Computed values

BeGeP2 (space group I-42d)
functional: r²SCAN
distance to the next valence band: 0.00 eV

TaSrO2N (space group No. 40)
functional: r²SCAN
distance to the next valence band: 0.67 eV

KInSe2O8 (space group No. 148)
functional: r²SCAN
distance to the next valence band: 0.00 eV

Li2Ba2Pb7P12O40 (space group No. 2)
functional: r²SCAN
distance to the next valence band: 0.00 eV

Ba3SnTeS4 (space group Cmcm)
functional: r2SCAN+rVV10
distance to the next valence band: 0.00 eV

MoWTe3Se (space group No. 156)
functional: r2SCAN+rVV10
distance to the next valence band: 0.11 eV

C10H12AgN5O3 (space group No. 15)
functional: r2SCAN+rVV10
distance to the next valence band: 0.00 eV

C26H36Cd2N2Se6 (space group No. 2)
functional: r2SCAN+rVV10
distance to the next valence band: 0.11 eV

C3H6ClN3O4 (space group No. 36)
functional: r2SCAN+rVV10
distance to the next valence band: 0.00 eV

SnAt2 (space group No. 186)
functional: r2SCAN+rVV10
distance to the next valence band: 0.75 eV

AlLaBaO4 (space group No. 11)
functional: r²SCAN
distance to the next valence band: 0.22 eV

C8H6O5Pb (space group No. 14)
functional: r2SCAN+rVV10
distance to the next valence band: 0.00 eV

TlCsAs (space group No. 12)
functional: r2SCAN+rVV10
distance to the next valence band: 1.65 eV

Ce2N2Te (space group No. 139)
functional: r²SCAN
distance to the next valence band: 0.00 eV

AcSr2TlS4 (space group No. 10)
functional: r2SCAN+rVV10
distance to the next valence band: 1.09 eV

TiAg2F6 (space group No. 162)
functional: r²SCAN
distance to the next valence band: 0.01 eV